First-principles data

formula	symmetry	case	functional	remark	result
Co2Pt4AuCu	P4mm	-1.5% biaxial strain in the (110) plane	HSE06	-	computed VBM–CBM gap 0.00 eV
C7H3IN4	P21	at 1.5 GPa	HSE06+D3(BJ)	-	computed smallest valence-to-conduction band gap at the same k-point 3.526 eV; directional harmonic mean hole mass ⟨1/m_h*⟩⁻¹ 1.450 mₑ
CaN6 (calcium nitride)	Fddd	-3.6% (100) biaxial strain, out-of-plane dimension fixed	r2SCAN	-	energy difference ΔE with respect to the unstrained lattice 15.79 meV per atom; average in-plane stress (σ_xx + σ_yy)/2 (tensile > 0) -5.082 GPa
Ti5Sn	Cmmm	-	MACE-MPA-0 (machine-learned potential)	-	incompressibility 107 GPa
Ta2W2Co intermetallic	I4/mmm	using the Ta2W2Ru cell parameters	r²SCAN+rVV10	-	magnetic moment 0.35 Bohr magnetons per atom
C9H7P3	P-1	+2% biaxial strain in the (001) plane, other dimensions held	rVV10	-	directional harmonic mean hole mass ⟨1/m_h*⟩⁻¹ 2.095 mₑ; energy difference ΔE with respect to the unstrained lattice 0.663 meV per atom; average in-plane stress (σ_xx + σ_yy)/2 (tensile > 0) 0.392 GPa
MgSc3O (magnesium scandium oxide)	Cmmm	-	revTPSS	-	density of states N(E) averaged over approximately E_F ± 0.2 eV 0.617 states/eV per atom
CsPb2F5 (cesium lead fluoride)	I4/mmm	-	HSE06	-	computed VBM–CBM gap 4.82 eV
Hf8Zn intermetallic	I4/mmm	1 GPa	PBEsol	-	mean atomic volume 20.4 Å³/atom
Mg2Cd3Se3Te2	R3m	-3% isotropic strain within the (10-10) plane	r2SCAN	-	strain perpendicular to the (10-10) plane 3.175 %
Mn2FeCoC4	I-4	-1.2% uniaxial strain along [001]	HSE06	-	computed VBM–CBM gap 0.00 eV
Sr2SnGeP4	I-4	-	PBEsol	-	CBM effective mass 0.50 mₑ
CrFe5Pd2	I4/mmm	-	r2SCAN	doubtful: the cells may be in different spin or electronic states, so their differences needn't come from the stated change	magnetic moment 2.36 Bohr magnetons per atom
Ti4NbN4	I4/m	-	MACE-MPA-0 (machine-learned potential)	-	incompressibility 244 GPa
La3Pd2O7 (lanthanum palladium oxide)	I4/mmm	-	MACE-MPA-0 (machine-learned potential)	-	mean atomic volume 14.1 Å³/atom
Co4Ni3Cu intermetallic	P2/m	+2% [010] uniaxial strain	PBEsol	-	mean atomic volume 10.6 Å³/atom
Li2InGa4 intermetallic	C2/m	-	PBEsol	-	computed VBM–CBM gap 0.00 eV
Y3RhAgPdGa3	P-6	-1.5% [11-20] uniaxial strain	HSE06	-	density of states N(E) averaged over approximately E_F ± 0.2 eV 0.666 states/eV per atom; energy difference ΔE with respect to the unstrained lattice 1.014 meV per atom; uniaxial stress σ (positive in tension) -0.762 GPa
Ba2VO3H	Immm	-	HSE06	-	a 3.877 Å; unit-cell edge length b 4.011 Å; lattice constant c 13.37 Å; calculated density 5.985 g/cm3; nearest-neighbor distance averaged over all atoms 2.193 Å; minimum distance from V to its nearest neighbors 1.938 Å
Ta3NbC4 (tantalum niobium carbide)	Fmm2	using the NbW3C4 cell parameters	PBEsol+DMFT	-	highest long-lived on-site d-electron moment in the paramagnetic (PM) phase 0.087 Bohr magnetons; maximum equal-time d-shell moment 1.657 Bohr magnetons; quasiparticle mass renormalisation 1.018
Al2SnS4 (aluminum tin sulfide)	Cmcm	-	MACE-MPA-0 (machine-learned potential)	-	E_form -0.77 eV atom⁻¹
Ti2Nb5 intermetallic	C2/m	-	r2SCAN	-	mean first-shell distance at the Nb site 3.011 Å
CoPtAg2Al4 intermetallic	P4mm	-	MS0	-	magnetic moment 0.11 Bohr magnetons per atom
Ru3As (ruthenium arsenide)	Pm-3n	using the Fe3As cell parameters	PBEsol	-	density of states N(E) averaged over approximately E_F ± 0.2 eV 1.150 states/eV per atom